r²SCAN predicts that polar orthorhombic ZrO2 (space group 29) with cation-site Mg at 9.38% and compensating O vacancies on 4.69% of the O sublattice (stress-free, one Zr29Mg3O61 SQS, monodomain, 1 = long axis, 3 = polarization direction with fluorite as the nonpolar reference) (remark: not checked against measurements; a more distorted form of the stress-free polar phase is lower; functionals disagree widely) has a piezoelectric tensor element e33 of -0.45 C/m². r²SCAN-D4//ωB97X-D3(BJ) gives gaseous IrCp(CO)(SMe2) (name: carbonyl(cyclopentadienyl)(dimethyl sulfide)iridium) (remark: not checked against measurements; the ion is at best metastable; a dipole-bound anion wouldn't show in this basis) an adiabatic EA (anion relaxes to weakly associated fragments) of -0.11 eV. r²SCAN predicts that the Ge_Al defect in Al3YN4 (No. 8) (chemically ordered alloy, 2a site, 4 N neighbors, mean bond length 1.96 Å) (remark: this charge state isn't settled) has a shortest Ge–N separation, defect charge 0 of 1.94 Å, a Ge dopant offset from the lattice site at q = 0 of 0.17 Å, a shortest Ge–N separation, defect charge -1 of 1.99 Å and a Ge dopant offset from the lattice site at q = -1 of 0.20 Å. HSE06 on r²SCAN geometries predicts that a Zn atom (bonded to 5 O at 1.96 to 2.45 Å) in amorphous InGaZnO4 (defect-free, quenched sample 6) (remark: such values missed their lab check; a learned potential made the glass) has a ⁶⁷Zn quadrupolar coupling constant C_Q of 25.0 MHz. transition-state theory on rev-vdW-DF2//r²SCAN+rVV10 predicts that the reaction [C11H19O2]* + Ru(tmm)(CO)3 → [C11H19O2]Ru(tmm)(CO)2* + CO (Ru(tmm)(CO)3 = tricarbonyl(trimethylenemethane)ruthenium) at a full inhibitor layer of 2,2,6,6-tetramethyl-3,5-heptanedione (enol) (bound by Hthd → C11H19O2* + ½ H2; 1.3 per nm²) on bare copper(111) (supercell area 1.48 nm², p_gas = 10 Pa) (remark: not checked against measurements; from a constrained structure, not a true saddle; with estimated vibrations) has a log10 of the forward rate constant from the adsorbed state (s⁻¹) at 250 °C of -4.5. rev-vdW-DF2//r²SCAN+rVV10 predicts that the etch step *RuO2 + *Cl → RuO2Cl(g) (the Ru is an adatom, and takes Cl from the terrace) on Ru(0001) with 1.0 Cl per nm² on its terrace (1.01 nm² cell) (remark: not checked against measurements; the open-shell product is less sure) has an energy of reaction with the products at infinite separation of 5.17 eV and a ΔE_des of the volatile product from its most stable adsorbed configuration located of 4.56 eV. HSE06-D3(BJ)//r²SCAN+rVV10 predicts that the etch step (*O)3Sn(OH) + HF(g) + H2O(g) → (*O)3SnF + H2O(g) + H2O(g) (HF replacing OH, with H2O as the proton's relay; Sn in place of the reacting Si atom) on low-cristobalite SiO2(101) carrying 4.9 single silanol (≡Si–OH) sites per nm² (1.63 nm² surface cell) (remark: the saddle covers only a later part of the step) has a calculated electronic band gap of the thin slab in the transition structure, with surface states included of 5.79 eV. HSE06 ΔSCF predicts that an As atom (bonded to 1 Al at 2.45 Å, 2 Ga at 2.57 Å and 1 In at 2.67 Å; 0.7 Å into the In0.5Ga0.5As from the interface) in a stack of Al2O3/In0.5Ga0.5As(110) stack (remark: atoms' shifts narrowly missed their lab check; one small model of the interface; the alloy is an ordered stand-in) has an As 3d CLS vs. mean BE inside In0.5Ga0.5As of 0.28 eV. harmonic transition-state theory on RPBE//rev-vdW-DF2 gives the elementary step CHCHCH* → C2H2* + CH* on RhAl(110) with mixed Al/Rh termination (remark: the saddle has no imaginary mode on a rigid slab; the barrier may be too low, as DFT didn't follow the whole path) a log10(k_f/s⁻¹) at 200 °C of 0.2, a log10(k_f/s⁻¹) at 300 °C of 2.5, a log10(k_f/s⁻¹) at 400 °C of 4.1 and a log10(k_rev/s⁻¹) at 300 °C, per site at unit coverages of 3.4. optB88-vdW//rev-vdW-DF2 gives orthorhombic platinum(VI) fluoride (remark: not checked against measurements; open d shells are described poorly without a U) a Δ_fH at T = 298 K, harmonic, referenced to Pt(s) + F2(g) at p(F2) = 1 bar of -1.207 eV atom⁻¹. r²SCAN+rVV10//PBE0-D3(BJ) predicts that the gas-phase reaction Al(CH3CH(CH2)CH3)2Cp → Al(CH3CH(CH2)CH3)Cp + CH3CH(CH2)CH3 (remark: not checked against measurements) has an enthalpy change for the reaction at 298 K of 279.4 kJ mol⁻¹. r²SCAN+rVV10//rev-vdW-DF2 predicts that the reaction Rh(acac)(cod)* → Rh(CH3C(O)CHC(CH2)O)(cod)* + H* on Rh(111) precovered with 10.2 Si per nm² (1.57 nm² cell, acac: acetylacetonate, cod: 1,5-cyclooctadiene) (remark: the same calculation in rev-vdW-DF2 missed its lab check on clean surfaces' barriers; the barrier may be far too high, as the path may not begin at the reactant's lowest pose; only an estimate, as no saddle converged; the slab's lower magnetic state isn't used) has a transition-state energy relative to the gas-phase reactant of -3.03 eV. B2GP-PLYP-D3(BJ)//ωB97X-D3(BJ) gives the gas-phase dissociative ionization e⁻ + WCpH → WH + Cp⁺ + 2 e⁻ (remark: not checked against measurements) a thermodynamic energy threshold E_thr at 0 K of 12.64 eV. scalar-relativistic ωB97M-V gives an isolated pair of neutral H and Ti atoms (lowest electronic state found, relative to the separate atoms) (remark: not checked against measurements) a V(r = 0.6 Å) of 38.34 eV, a V(r = 0.7 Å) of 22.64 eV, a V(r = 0.8 Å) of 13.71 eV, a V(r = 0.9 Å) of 8.228 eV, a V(r = 1 Å) of 4.666 eV and a V(r = 1.1 Å) of 2.241 eV. ωB97M-V//PBE0-D3(BJ) gives the gas-phase reaction Lu(NEtMe)3 → Lu(NHMe)(NEtMe)2 + C2H4 (remark: not checked against measurements) a ΔH(298 K) of reaction of 83.7 kJ mol⁻¹, a ΔG_r at 298 K and 1 bar of 29 kJ mol⁻¹, a ΔG_r at 500 K and 1 bar of -9 kJ mol⁻¹ and a ΔG_r at 700 K and 1 bar of -47 kJ mol⁻¹. r²SCAN molecular dynamics gives a recoiling O atom in Al2O3 (corundum structure, bonded to 4 Al, 190-atom cell at 0 K, kicked about 3° off [10-10], 39° from pointing at a bonded neighbour, on a line that passes 0.2 Å from the O atom 2.9 Å ahead, one trajectory after a recoil of 56.3 eV) a PKA displacement at t = 2.59 fs of 0.67 Å, a PKA displacement at t = 3.91 fs of 0.98 Å, a PKA displacement at t = 5.78 fs of 1.40 Å, a PKA displacement at t = 8.32 fs of 1.92 Å, a PKA displacement at t = 12.29 fs of 2.56 Å and a PKA displacement at t = 18.98 fs of 3.31 Å. harmonic transition-state theory on rev-vdW-DF2 predicts that the reaction cyclo[C(CH2CH3)(SiCl2)CHCHCHCH]* → (EtCp)* + SiCl2* on Si-terminated IrSi(011) (axes b < a < c) (remark: this method missed its lab check on barriers) has a log10(k_f/s⁻¹) at 200 °C of 2.7, a log10(k_f/s⁻¹) at 300 °C of 4.5, a log10(k_f/s⁻¹) at 400 °C of 5.9 and a log10(k_rev/s⁻¹) at 300 °C, per site at unit coverages of 4.4. one-shot HSE06 on r²SCAN+rVV10 orbitals and geometries predicts that a freestanding MgO thin film with (110) surfaces and 10 cation layers derived from the Fm-3m rocksalt structure (2×2 cell, with 2 × (O replaced by 2 F) on each face per 50 Å² cell) (remark: this method missed its lab check; the k-mesh can miss a band edge) has an ionization energy (IE) from the bulk VBM to the mean vacuum level of the two faces of 8.45 eV. RPBE//rev-vdW-DF2 gives the MoO2(CH3)Br* + H* → MoO2Br* + CH4* step on the (321) surface of Mo (remark: this method puts whole depositions too far uphill) an energy change of the surface reaction, each species adsorbed on its own of -0.07 eV. ωB97X-D3(BJ) (ωB97X-V for some structures) gives an intermediate of the gas-phase ligand exchange MoF5 + Al(CH3)2Cl → MoClF4 + Al(CH3)2F (doublet, with both the old and the new bonds) an entropy relative to the separated reactants at 298 K and 1 bar of -189.5 J/(mol K). B3LYP-D4/C-PCM with no outer waters predicts that Ru(CH5N)(H2O)5³⁺ (aq) (octahedral, doublet, ligand bound by 1 amine N; ligand, in any protonation state: methylamine) has a ruthenium–amine nitrogen bond length of 2.080 Å, a minimum Ru–O(H2O) bond distance of 2.036 Å and a longest Ru–OH2 bond length of 2.133 Å. transition-state theory on rev-vdW-DF2//r²SCAN+rVV10 predicts that MoCl5 adsorbed on a full inhibitor layer of 2,2,6,6-tetramethyl-3,5-heptanedione (enol) (bound by Hthd → C11H19O2* + ½ H2; 1.3 per nm²) on bare W(110) (1.48 nm² cell) (remark: not checked against measurements; with estimated vibrations) has an Arrhenius parameter E_a of molecular desorption at 400 °C of 2.30 eV, a lg(k_des/s⁻¹), molecular desorption, T = 250 °C of -3.5, a lg(k_des/s⁻¹), molecular desorption, T = 400 °C of 1.5 and a lg(k_des/s⁻¹), molecular desorption, T = 550 °C of 4.6. ωB97M-V//ωB97X-D3(BJ) predicts that the gas-phase dissociative electron attachment e⁻ + BCl3(OMe2) → BCl2(OMe2) + Cl⁻ (remark: not checked against measurements) has a thermodynamic energy threshold E_thr at 0 K of 1.47 eV. B2GP-PLYP-D3(BJ)//ωB97X-D3(BJ) predicts that the ionizing electron collision that splits a free SbS molecule to give S + Sb⁺ + 2e (remark: not checked against measurements; an atom's spin-orbit lowering may be too small) has a thermodynamic energy threshold E_thr at 0 K of 12.19 eV. harmonic transition-state theory on rev-vdW-DF2 gives CNH2* ⟶ CNH* + H* at the Si-terminated (011) facet of RhSi (MnP structure type, lattice constants b < a < c) (remark: this method missed its lab check on barriers) a log10(k_f/s⁻¹) at 200 °C of 3.9, a log10(k_f/s⁻¹) at 300 °C of 5.5, a log10(k_f/s⁻¹) at 400 °C of 6.6 and a log10(k_rev/s⁻¹) at 300 °C, per site at unit coverages of 4.4. r²SCAN+rVV10 gives Sb on S's site in 3R-MoS2 (R3m) (on the 3a site with 3 Mo neighbours at a mean 2.40 Å) a Bader charge of the Sb atom in charge state -1 of 0.17 e. PBEsol ΔSCF on r²SCAN+rVV10 geometries predicts that an N atom (in C9H24HfN3; bonded to 2 C and Hf, and to Zn of the surface; one of 2 alike) of the adsorbed product of the step Hf(NEtMe)4 → Hf(NEtMe)3* + NEtMe* on bare w-ZnO(10-10) (areal coverage of 0.75 per square nanometer) (remark: not checked against measurements; the product may have lower forms) has a XPS chemical shift of N 1s referenced to N bonded to 2 C and one Hf in TEMAHf vapor of 0.67 eV. LAK on r²SCAN geometries gives a Zn atom (neighbours O at 1.94, 1.97 and 2.07 Å; H at 1.67 Å; nearest metal Zn at 2.65 Å; 1.67 Å from the defect) at interstitial H (charge 0; as H on metal; nearest metals Zn at 1.7 Å, Zn at 1.7 Å, In at 3.0 Å, Ga at 3.3 Å and Zn at 3.7 Å) in amorphous indium gallium zinc oxide with an atomic ratio of In:Ga:Zn = 5:1:6 (remark: a learned potential made the glass; the structure isn't a minimum in HSE06; this form is never the stable one in HSE06) a site-projected s spin magnetisation (PAW sphere) of 0.002 electrons, an α minus β p-electron population in the atom's PAW sphere of 0.019 electrons and an atomic d spin population ρ_d within the PAW radius of 0.056 electrons. LAK on r²SCAN geometries predicts that an O atom (bonded to 2 In and 2 Ga; to 1 In and 2 Ga without the defect; 3.30 Å from the defect) at interstitial H (charge -1; as H on metal; nearest metals In at 1.7 Å, Ga at 2.5 Å, Ga at 2.6 Å, Ga at 3.3 Å and Ga at 3.3 Å) in amorphous indium gallium zinc oxide with an atomic ratio of In:Ga:Zn = 2:2:1 (remark: such values missed their lab check; a learned potential made the glass; the structure isn't a minimum in HSE06; usually not the lowest form at this charge) has a nuclear quadrupole coupling constant C_Q of ¹⁷O of -2.65 MHz. DD-RSH-CAM predicts that the Zr_Al defect in ordered Ga0.125Al0.875N (No. 8) (ordered compound, not a random alloy, Wyckoff site 4b, 4 × N at d_avg = 1.89 Å) (remark: less sure for a partly filled d or f shell; a lower state may be missing; a charge may not be stable; this method missed its lab check) has a transition level ε(0/-1) measured from the VBM of 5.78 eV and a transition level ε(0/-1) measured down from the CBM of 0.21 eV. PBE0-D3(BJ)//ωB97X-D3(BJ) predicts that the gas-phase dissociative electron attachment e⁻ + ZrCl(NH2) → ZrCl⁻ + NH2 (remark: not checked against measurements; a ground state's spin is unsure) has a thermodynamic energy threshold E_thr at 0 K of 3.40 eV. r²SCAN predicts that cleavage fracture on (100) planes in table salt (No. 225) (cleaved between atomic layers 2.80 Å apart, each surface terminated by both Na and Cl) has an unrelaxed E_sep (opening δ = 0.15 Å) of 0.020 J/m^2, an unrelaxed E_sep (opening δ = 0.3 Å) of 0.062 J/m^2, an unrelaxed E_sep (opening δ = 0.45 Å) of 0.111 J/m^2, an unrelaxed E_sep (opening δ = 0.6 Å) of 0.161 J/m^2, an unrelaxed E_sep (opening δ = 0.8 Å) of 0.220 J/m^2 and an unrelaxed E_sep (opening δ = 1.05 Å) of 0.279 J/m^2.